Task: estimate the DFT-LDA result for silicon substituting for aluminum (SiAl) (next to 1 As, 1 Ga and 2 P) in triclinic ordered Ga0.625Al0.375P0.625As0.375 (space group P1, #1) (1 out of 6) (remark: doubtful: it includes the strain energy of another functional's geometry).
Answer: substitution energy E_sub 1.02 eV

Task: estimate the HSE06 hybrid DFT result for As substituting for O in MgLa2GeO6 (space group R-3) (1 in 18) (remark: doubtful).
Answer: total spin moment per cell 0.500 μ_B and largest atomic spin magnetic moment 0.225 μ_B

Task: estimate the DD-RSH-CAM result for the neutral thallium vacancy (VTl) in triclinic TlHSnF6 (space group P1, #1) (36 atoms per supercell) (remark: doubtful).
Answer: computed width of the largest electronic gap close to EF 4.101 eV

Q: What does MACE-MPA-0 (machine-learned potential) give for neutral interstitial boron (B_{i}) in monoclinic Pt2Cu3 (space group C2/m, #12) (Pt-rich environment, 30 atoms per supercell)?
A: The defect formation energy is 0.56 eV.

Task: estimate the optB86b-vdW+U result for monoclinic CsFeI3 (space group C2/m, #12).
Answer: total magnetic moment per atom 0.80 Bohr magnetons per atom

Q: What does EAM (force field) give for a (100)-oriented orthorhombic FeCo3Pd3 surface (space group Imm2, #44) (5.3 Å thick layer)?
A: The E_surf is 1.94 J m⁻².

Task: estimate the r2SCAN meta-GGA result for the (100) surface of Sr2InSn (space group P21/m) (12.5 Å film).
Answer: electron work function 3.06 eV

Q: What does r2SCAN meta-GGA give for a (010)-oriented monoclinic GaAl2PSb2 surface (space group Cm, #8) (10.5 Å thick layer)?
A: The computed band gap is 0.98 eV.